Computed values

[r²SCAN shifted to the HSE06 gap] chalcopyrite-type LiPN₂: direct absorption onset at α = 1 μm⁻¹ = 6.24 eV, computed absorption onset relative to the band gap = 1.10 eV, direct absorption onset at α = 10 μm⁻¹ = 6.80 eV, direct absorption coefficient at 589 nm = 0.00 per μm, η_max of an ideal 0.5 μm thick solar cell (direct transitions only) = 0.0 %
[r²SCAN+rVV10 shifted to the HSE06 gap] C12H11F3N6 [P-1]: direct absorption onset at α = 1 μm⁻¹ = 4.76 eV, computed absorption onset relative to the band gap = 0.01 eV, direct absorption onset at α = 10 μm⁻¹ = 4.76 eV, direct absorption coefficient at 589 nm = 0.00 per μm, η_max of an ideal 0.5 μm thick solar cell (direct transitions only) = 0.0 %
[r²SCAN+U shifted to the HSE06 gap] CsFeF₄ [P4/nmm, #129]: direct absorption onset at α = 1 μm⁻¹ = 5.09 eV, computed absorption onset relative to the band gap = 0.21 eV, direct absorption onset at α = 10 μm⁻¹ = 5.70 eV, direct absorption coefficient at 589 nm = 0.00 per μm, η_max of an ideal 0.5 μm thick solar cell (direct transitions only) = 0.0 %
[r²SCAN+rVV10 shifted to the HSE06 gap] C₁₄H₁₅NO₄ [P1̄, #2]: direct absorption onset at α = 1 μm⁻¹ = 3.19 eV, computed absorption onset relative to the band gap = 0.13 eV, direct absorption onset at α = 10 μm⁻¹ = 3.24 eV, direct absorption coefficient at 589 nm = 0.00 per μm, η_max of an ideal 0.5 μm thick solar cell (direct transitions only) = 2.1 %
[r²SCAN shifted to the HSE06 gap] LaMoBO₆ [P2₁/c, #14]: direct absorption onset at α = 1 μm⁻¹ = 5.39 eV, computed absorption onset relative to the band gap = 0.28 eV, direct absorption onset at α = 10 μm⁻¹ = 5.55 eV, direct absorption coefficient at 589 nm = 0.00 per μm, η_max of an ideal 0.5 μm thick solar cell (direct transitions only) = 0.0 %
[r²SCAN+rVV10 shifted to the HSE06 gap] AgS2IO8 [C2/m]: direct absorption onset at α = 1 μm⁻¹ = 3.36 eV, computed absorption onset relative to the band gap = 0.27 eV, direct absorption onset at α = 10 μm⁻¹ = 4.13 eV, direct absorption coefficient at 589 nm = 0.00 per μm, η_max of an ideal 0.5 μm thick solar cell (direct transitions only) = 1.3 %
[r²SCAN+rVV10 shifted to the HSE06 gap] C₁₆H₁₃IN₂S [P1̄, #2]: direct absorption onset at α = 1 μm⁻¹ = 3.55 eV, computed absorption onset relative to the band gap = 0.09 eV, direct absorption onset at α = 10 μm⁻¹ = 3.98 eV, direct absorption coefficient at 589 nm = 0.00 per μm, η_max of an ideal 0.5 μm thick solar cell (direct transitions only) = 1.0 %
[r²SCAN shifted to the HSE06 gap] KMgCl₂F [P4/mmm, #123]: direct absorption onset at α = 1 μm⁻¹ = 7.15 eV, computed absorption onset relative to the band gap = 0.40 eV, direct absorption onset at α = 10 μm⁻¹ = 7.98 eV, direct absorption coefficient at 589 nm = 0.00 per μm, η_max of an ideal 0.5 μm thick solar cell (direct transitions only) = 0.0 %
[r²SCAN+rVV10 shifted to the HSE06 gap] NHS₂O₄F₂ [P2₁, #4]: direct absorption onset at α = 1 μm⁻¹ = 8.90 eV, computed absorption onset relative to the band gap = 0.71 eV, direct absorption onset at α = 10 μm⁻¹ = 9.14 eV, direct absorption coefficient at 589 nm = 0.00 per μm, η_max of an ideal 0.5 μm thick solar cell (direct transitions only) = 0.0 %
[r²SCAN shifted to the HSE06 gap] GaAl₂(PO₄)₃ [C2, #5]: direct absorption onset at α = 1 μm⁻¹ = 8.04 eV, computed absorption onset relative to the band gap = 0.83 eV, direct absorption onset at α = 10 μm⁻¹ = 8.71 eV, direct absorption coefficient at 589 nm = 0.00 per μm, η_max of an ideal 0.5 μm thick solar cell (direct transitions only) = 0.0 %
[r²SCAN+rVV10 shifted to the HSE06 gap] Sb₂OF₈ [P2/c, #13]: direct absorption onset at α = 1 μm⁻¹ = 4.80 eV, computed absorption onset relative to the band gap = 0.15 eV, direct absorption onset at α = 10 μm⁻¹ = 5.48 eV, direct absorption coefficient at 589 nm = 0.00 per μm, η_max of an ideal 0.5 μm thick solar cell (direct transitions only) = 0.0 %
[r²SCAN shifted to the HSE06 gap] CoC₆N₆H₃ [P3̄1m, #162]: direct absorption onset at α = 1 μm⁻¹ = 6.87 eV, computed absorption onset relative to the band gap = 0.12 eV, direct absorption onset at α = 10 μm⁻¹ = 7.69 eV, direct absorption coefficient at 589 nm = 0.00 per μm, η_max of an ideal 0.5 μm thick solar cell (direct transitions only) = 0.0 %
[r²SCAN+U shifted to the HSE06 gap] La₃Fe₄CmO₁₂ [Pm, #6]: direct absorption onset at α = 1 μm⁻¹ = 3.73 eV, computed absorption onset relative to the band gap = 0.10 eV, direct absorption onset at α = 10 μm⁻¹ = 3.93 eV, direct absorption coefficient at 589 nm = 0.00 per μm, η_max of an ideal 0.5 μm thick solar cell (direct transitions only) = 0.5 %
[r²SCAN+rVV10 shifted to the HSE06 gap] C₁₄H₁₂CoN₈ [P1̄, #2]: direct absorption onset at α = 1 μm⁻¹ = 3.10 eV, computed absorption onset relative to the band gap = 0.16 eV, direct absorption onset at α = 10 μm⁻¹ = 3.98 eV, direct absorption coefficient at 589 nm = 0.00 per μm, η_max of an ideal 0.5 μm thick solar cell (direct transitions only) = 2.8 %
[r²SCAN shifted to the HSE06 gap] Cs₂KNa₂ReO₆ [C2/m, #12]: direct absorption onset at α = 1 μm⁻¹ = 3.87 eV, computed absorption onset relative to the band gap = 0.28 eV, direct absorption onset at α = 10 μm⁻¹ = 4.25 eV, direct absorption coefficient at 589 nm = 0.00 per μm, η_max of an ideal 0.5 μm thick solar cell (direct transitions only) = 0.1 %
[r²SCAN+rVV10 shifted to the HSE06 gap] C₈H₁₀Cl₂O₄Pb₂ [P2₁/c, #14]: direct absorption onset at α = 1 μm⁻¹ = 5.25 eV, computed absorption onset relative to the band gap = 0.30 eV, direct absorption onset at α = 10 μm⁻¹ = 5.46 eV, direct absorption coefficient at 589 nm = 0.00 per μm, η_max of an ideal 0.5 μm thick solar cell (direct transitions only) = 0.0 %
[r²SCAN+U shifted to the HSE06 gap] ZnCoTe₃O₈ [C2, #5]: direct absorption onset at α = 1 μm⁻¹ = 4.33 eV, computed absorption onset relative to the band gap = 0.24 eV, direct absorption onset at α = 10 μm⁻¹ = 4.82 eV, direct absorption coefficient at 589 nm = 0.00 per μm, η_max of an ideal 0.5 μm thick solar cell (direct transitions only) = 0.0 %
[r²SCAN shifted to the HSE06 gap] Sr2CuO2Br [R-3m]: direct absorption onset at α = 1 μm⁻¹ = 4.34 eV, computed absorption onset relative to the band gap = 0.15 eV, direct absorption onset at α = 10 μm⁻¹ = 4.72 eV, direct absorption coefficient at 589 nm = 0.00 per μm, η_max of an ideal 0.5 μm thick solar cell (direct transitions only) = 0.0 %
[r²SCAN+rVV10 shifted to the HSE06 gap] C3H11NO7P2Zn [P-1]: direct absorption onset at α = 1 μm⁻¹ = 7.37 eV, computed absorption onset relative to the band gap = 0.42 eV, direct absorption onset at α = 10 μm⁻¹ = 7.94 eV, direct absorption coefficient at 589 nm = 0.00 per μm, η_max of an ideal 0.5 μm thick solar cell (direct transitions only) = 0.0 %
[r²SCAN shifted to the HSE06 gap] K2ZnSnF6 [R-3]: direct absorption onset at α = 1 μm⁻¹ = 4.91 eV, computed absorption onset relative to the band gap = 0.54 eV, direct absorption onset at α = 10 μm⁻¹ = 4.91 eV, direct absorption coefficient at 589 nm = 0.00 per μm, η_max of an ideal 0.5 μm thick solar cell (direct transitions only) = 0.0 %
[r²SCAN+U shifted to the HSE06 gap] RbCo(SeO4)2 [P-1]: direct absorption onset at α = 1 μm⁻¹ = 2.95 eV, computed absorption onset relative to the band gap = 0.13 eV, direct absorption onset at α = 10 μm⁻¹ = 3.24 eV, direct absorption coefficient at 589 nm = 0.00 per μm, η_max of an ideal 0.5 μm thick solar cell (direct transitions only) = 5.0 %
[r²SCAN shifted to the HSE06 gap] LiCu(SO₄)(OH) [P2₁/m, #11]: direct absorption onset at α = 1 μm⁻¹ = 4.51 eV, computed absorption onset relative to the band gap = 0.40 eV, direct absorption onset at α = 10 μm⁻¹ = 5.21 eV, direct absorption coefficient at 589 nm = 0.00 per μm, η_max of an ideal 0.5 μm thick solar cell (direct transitions only) = 0.0 %
[r²SCAN shifted to the HSE06 gap] Nd₆Si₄S₁₇ [P1̄, #2] (remark: 4f levels left out): direct absorption onset at α = 1 μm⁻¹ = 3.58 eV, computed absorption onset relative to the band gap = 0.15 eV, direct absorption onset at α = 10 μm⁻¹ = 3.99 eV, direct absorption coefficient at 589 nm = 0.00 per μm, η_max of an ideal 0.5 μm thick solar cell (direct transitions only) = 1.0 %
[r²SCAN shifted to the HSE06 gap] Rb3Sr2BiO6 [C2/m]: direct absorption onset at α = 1 μm⁻¹ = 3.27 eV, computed absorption onset relative to the band gap = 0.26 eV, direct absorption onset at α = 10 μm⁻¹ = 3.67 eV, direct absorption coefficient at 589 nm = 0.00 per μm, η_max of an ideal 0.5 μm thick solar cell (direct transitions only) = 2.3 %